[HSE] rhombohedral perovskite LAO, Na interstitial, with the pure elements as reservoirs (remark: a lower state may be missing; not checked against measurements): formation energy with the Fermi level at midgap = 4.53 eV, preferred defect charge q with the electron chemical potential at mid-gap = 1 e, defect formation energy of the +1 charge state for EF at the valence band edge = 1.82 eV
[PBEsol on rescaled r2SCAN geometries] cubic tantalum metal (Im-3m, no. 229), unsupported Ø 0.57 nm nanowire with [111] axial orientation, made, 4 atoms per repeat, 300 K, current along the wire (remark: not checked against measurements; partly reconstructed from the ideal cut): ballistic conductance = 5.35 G₀, ballistic conductance normalised to cross-sectional area = 1.67 ×10¹⁵ S/m², Sharvin conductance per unit area relative to the bulk value = 0.926, conductivity relative to bulk at the same constant relaxation time = 0.978, majority-spin ballistic conductance fraction G_maj/(G_maj + G_min) = 46 %
[r²SCAN] substitutional fluorine impurity (F_O) in an amorphous oxide of Ga and Zn in the atomic ratio 5:1, charge +1, as a fluoride ion, with F bonded to Ga at 1.91 Å, Ga at 2.08 Å (remark: a learned potential made the glass): highest harmonic wavenumber of the defect with the host atoms frozen = 456 cm⁻¹, net charge on that F (Bader partitioning) = -0.81 e
[r2SCAN+rVV10] bare W(110), Mo(C6H6)2 adsorbed on a full inhibitor layer of (dimethylamino)trimethylsilane (bound by SiMe3(NMe2) → SiC5H14N* + ½ H2; 2.0 per nm²), 1.48 nm² cell (remark: not checked against measurements; a structure isn't fully relaxed; it binds more strongly between the inhibitors; the adsorbed precursor has a lower state, perhaps behind a barrier): non-dissociative adsorption energy (negative if bound) = -0.53 eV
[r2SCAN + T-matrix and Boltzmann transport] wurtzite AlN (P63mc), Er on Al's site, neutral, 1e20 defects/cm³, averaged over directions (remark: this method missed its lab check): reduction in lattice thermal conductivity at 300 K = 67 %, increase in thermal resistivity at 300 K = 5.8 m K/kW
[CCSD(T)//ωB97X-D3(BJ)] dissociative attachment of a free electron to AsHF (gas phase, products AsF⁻ and H) (remark: not checked against measurements): thermochemical onset at 0 K = 1.78 eV
[optB88-vdW//r2SCAN+rVV10] non-crystalline Si3N4 with 4.3 surface NH2 and 4.3 surface NH per square nanometer, (diethylamino)trimethylsilane adsorbed, 1.16 nm² cell (remark: not checked against measurements; one patch of a glass that a learned potential made; the slab has a lower form): non-dissociative adsorption energy (negative if bound) = -0.99 eV
[LDA] wurtzite Al0.75Sc0.25N co-doped with Ca (8.33% of cation sites) and Hf (8.33% of cation sites), stress-free, one quasi-random Al28Sc12Hf4Ca4N48 cell, single domain (remark: the same calculation in r2SCAN+rVV10 missed its lab check): piezoelectric charge coefficient (d33) = 45.4 pm/V, piezoelectric charge coefficient (d31) = -16.5 pm/V, piezoelectric charge coefficient (d15) = -2.9 pm/V, effective piezoelectric coefficient d33,f of a clamped film along c = 18.16 pm/V